Calculated properties

PBEsol predicts that Ir3Co7 intermetallic (P3m1, #156) (at a pressure of 10 GPa) (remark: doubtful: the cell isn't fully relaxed) has a net moment of 0.98 μB/atom.

PBEsol gives NiPd intermetallic (R-3m, #166) a net moment of 0.52 μB/atom.

PBE gives Fe3GaBi intermetallic (R-3m, #166) (-0.8% isotropic strain within the (0001) plane) a net moment of 1.25 μB/atom.

PBEsol predicts that the titanium vanadium oxide Ti3VO8 (P-4m2, #115) has a net moment of 0.08 μB/atom.

PBEsol predicts that the iron gallium carbide Fe6Ga2C (P4/mmm, #123) has a net moment of 1.13 μB/atom.

WC predicts that CoFe (Pm-3m) (-2% uniaxial strain along [111]) has a net moment of 2.20 μB/atom. Measurements on unstrained CoFe (Pm-3m) find a saturation moment per atom of 2.5 μB (0 K).

LDA gives BiVSe4 (P2/m) a net moment of 0.00 μB/atom.

LDA predicts that Fe2PtCo (I4/mmm) (on the lattice of Fe2PtPd) has a net moment of 1.86 μB/atom.